DFT results

the reaction HCOOH* → HCOO* + H* on Ru(10-15) precovered with 0.6 cymene per nm², 1.69 nm² cell, cymene: p-cymene by optB88-vdW//rev-vdW-DF2 (remark: the same calculation in rev-vdW-DF2 missed its lab check on clean surfaces' barriers; the search may have missed a lower arrangement of the layer; the clean surface's value is doubtful; the clean surface's cell may differ in width) => transition-state energy relative to that on the clean surface, both referenced to the gas phase 0.08 eV
reaction Ir(CH2CHCHCH2)(Cp)* → Ir(CH2CHCCH2)(Cp)* + H* on Ir(111) precovered with 1.9 (Cp) per nm², periodic surface cell of 1.61 square nanometres by RPBE//rev-vdW-DF2 (remark: the layer has a lower arrangement that the search missed; it binds differently on the clean surface) => transition-state energy relative to that on the clean surface, both referenced to the gas phase 0.45 eV
the reaction Rh(MeCp)(chd)* → Rh(chd)* + (MeCp)* on Rh(111) precovered with 1.3 (MeCp) per nm², 1.57 nm² cell, chd: 1,3-cyclohexadiene by RPBE//rev-vdW-DF2 (remark: the clean surface's value is doubtful; the saddle is mainly another motion than the bond's breaking) => transition-state energy relative to that on the clean surface, both referenced to the gas phase 0.92 eV
CH3CH2I* → CH2CH2I* + H* on Mo(110) precovered with 4.5 N(CH3)2/nm², periodic surface cell of 1.12 square nanometres by r2SCAN+rVV10//rev-vdW-DF2 (remark: the same calculation in rev-vdW-DF2 missed its lab check on clean surfaces' barriers; the layer rearranges into a higher form than its reference, and a lower one may exist; a lower path, on which other bonds change too, may exist; the clean surface's value is doubtful; a reactant or product has no intact minimum) => transition-state energy relative to that on the clean surface, both referenced to the gas phase 1.89 eV